Computed values

According to RPBE on r2SCAN geometries, a PKA on the O sublattice of ZnGaInO4 (layered, Ga/Zn-ordered structure, axes b < a < c, bonded to 3 In and 1 Zn, 182-atom cell at 0 K, kicked about 3° off [010], 43° from pointing at a bonded neighbour, on a line that passes 0.2 Å from the O atom 3.3 Å ahead, one trajectory after a recoil of 14.3 eV) (remark: not checked against measurements; may be off, as a trajectory didn't conserve energy well; may depend on the k-points and the cell's size) has a trajectory's peak potential energy above that of the defect-free crystal of 10.74 eV. According to harmonic transition-state theory on r2SCAN+rVV10//rev-vdW-DF2, the reaction Ru(C2H5)Cp(CO)* → Ru(C2H5)(Cp)* + CO* on Ru(10-15) (remark: the same calculation in rev-vdW-DF2 missed its lab check on barriers; an adsorbate's ring lies on the surface, and has nearly left its metal) has a log₁₀ of the forward rate constant k_f (s⁻¹) at 200 °C of 11.7, a log₁₀ of the forward rate constant k_f (s⁻¹) at 300 °C of 11.9, a log₁₀ of the forward rate constant k_f (s⁻¹) at 400 °C of 12.1 and a base-10 logarithm of the per-site reverse rate constant in s⁻¹ at 300 °C and unit coverages of 9.9. At the level of a mean-field microkinetic model on r2SCAN+rVV10//rev-vdW-DF2 (worse than guessing on published processes), thermal atomic layer deposition of Ni2Si on the Ni-terminated (100) surface of δ-Ni2Si (lattice parameters b < a < c) by sequential exposure to Ni(PF3)4 and SiH3CH3 (doses: 10 Pa for 2 s then 100 Pa for 10 s, with 5 s purges) (remark: this model missed its lab check; growth from the precursor alone may be false; saturation is unsure, as dense layers rebuild the surface; unlimited, CVD-like growth from an endless supply of gas, off the film's composition; not yet steady) shows a net growth per cycle of nickel at a deposition temperature of 300 °C of 1.5 atoms/nm² and a net growth per cycle of silicon at a deposition temperature of 300 °C of 3.0 atoms/nm². According to r2SCAN, Sb on the Si site next to an interstitial O atom in zinc-blende Si0.5Ge0.5 [F-43m, No. 216] (an ordered alloy, charge -1, Cs symmetry, local vibrational mode: the 7th highest of 8, in a phonon gap) has a mode kinetic energy fraction on the defect O of 0.28, a greater of the fractional contributions to the mode kinetic energy from the 2 Si neighbours 1.75 Å away from the O of the defect of 0.22, a fraction of the mode's kinetic energy on a Si atom 1.75 Å from the defect's O atom (smaller fraction of 2 such atoms) of 0.22, a kinetic energy fraction of the mode localized on a Ge atom near the defect of 0.11 and a vibration angle of the defect's O atom from a ⟨100⟩ direction of 15 deg. According to r2SCAN+rVV10, a shorted thin-film capacitor of wurtzite-structured ZnO(0001) with N-terminated TiN(111) as top and bottom electrodes (8 cation planes thick, rock-salt TiN strained to fit the film, single domain, planes counted from the interface that the polarization points away from) (remark: not checked against measurements; an electrode reconstructed; an interface reacted) has an out-of-plane component of the cation–anion relative polar displacement for cation layer 7 of 0.62 angstrom and an out-of-plane component of the cation–anion relative polar displacement for cation layer 8 of 0.66 angstrom. At the r2SCAN+rVV10//rev-vdW-DF2 level, the reaction [CoCl2]2(g) + 8 SiHCl3(g) → Co2Si(s) + 7 SiCl4(g) + 4 H2(g) (remark: this method missed its lab check, putting depositions too far uphill) shows a reaction energy from total electronic energies of -4.60 eV, a reaction free energy at 200 °C with each gas at 1 bar of -4.72 eV, a reaction free energy at 300 °C with each gas at 1 bar of -4.72 eV and a reaction free energy at 400 °C with each gas at 1 bar of -4.72 eV. At the RPBE//rev-vdW-DF2 level, adsorbed Si3H8 splitting into adsorbed SiH3SiH2 and adsorbed SiH3 on the Si-terminated (10-12) facet of TaSi2, precovered with 7.9 CH3 nm⁻² (supercell area of 1.53 nm²) (remark: the surface itself rearranges; the layer rearranges into a lower form than its reference; an adsorbed state may be short-lived; it may split as it lands; the layer has a lower arrangement that the search missed; counts from the reactant's rearranged layer; the top may be too high, as its layer is in a higher form than the reactant's; further bonds break past the saddle; the reactant is unbound in this method, so this means little) shows an intrinsic activation energy of the surface step, from the adsorbed reactant of 2.27 eV. According to HSE06, an interstitial Pt atom in ordered Ga0.125Al0.875N [Cm, No. 8] (atomically ordered alloy, each species in equilibrium with its pure elemental phase) (remark: a lower state may be missing; a hybrid suits this metal reservoir poorly; not checked against measurements) has a charge-state +4 formation energy (E_F at the VB maximum) of 2.98 eV, a charge-state +3 formation energy (E_F at the VB maximum) of 3.53 eV, a charge-state +2 formation energy (E_F at the VB maximum) of 4.50 eV, a charge-state +1 formation energy (E_F at the VB maximum) of 5.53 eV, a charge-state -1 formation energy (E_F at the VB maximum) of 11.80 eV and a charge-state -2 formation energy (E_F at the VB maximum) of 16.45 eV. According to RPBE//rev-vdW-DF2, the reaction MoH2Cp2(g) + 1/3 NH3(g) → Mo(s) + 1/4 CH2CHCCH(g) + 3 CH3CCH(g) + 1/6 N2(g) (remark: this method missed its lab check, putting depositions too far uphill) has a reaction energy from total electronic energies of 3.83 eV, a reaction free energy at 200 °C with each gas at 1 bar of 1.66 eV, a reaction free energy at 300 °C with each gas at 1 bar of 1.22 eV and a reaction free energy at 400 °C with each gas at 1 bar of 0.79 eV. At the HSE06 on r2SCAN geometries level, a Ga atom (bonded to 4 O; to 5 O without the defect; 2.04 Å from the defect) at an O vacancy (charge 0; the missing O was bonded to 2 In and 2 Ga; nearest metals In at 2.0 Å, Ga at 2.0 Å, Ga at 2.4 Å, In at 2.9 Å and In at 3.4 Å) in amorphous In-Ga oxide (In:Ga = 1:1) (remark: such values missed their lab check; a learned potential made the glass) shows a quadrupole interaction constant C_Q of the ⁷¹Ga nucleus of 14.6 MHz. At the r2SCAN+rVV10//rev-vdW-DF2 level, the reaction Co(CH3C(O)CHC(CH2)O)(acac)2* → Co(acac)2* + CH3C(O)CHC(CH2)O* on Al/Co-terminated CoAl(110) (acac: acetylacetonate) (remark: this method puts whole depositions too far uphill; close to its periodic image, so may depend on the cell's size; the energy of spin polarization is rev-vdW-DF2's; the program warned about an electronic state; the slab's lower magnetic state isn't used) shows a Δ_rE for separately adsorbed species of -1.12 eV. According to r2SCAN+rVV10, an NbOI2-type monolayer of NbOFCl (Cl and F on alternate bridges, with the metals paired across Cl) (in a form with no polar shift, on its own relaxed lattice) (remark: not checked against measurements) has an energy relative to the polar phase of 12.11 meV per 8-atom cell.